DFT results

* HfTa2VO8 (C222), under an applied pressure of 6 GPa: DFT (PBEsol) net spin moment 0.21 Bohr magnetons per atom
* Co2PtNi (Pmma), under an applied pressure of 8 GPa: PBEsol+DMFT largest screened d-shell local moment in the paramagnetic phase 0.842 Bohr magnetons, largest instantaneous d-electron local moment 1.641 Bohr magnetons, m*/m_band 2.134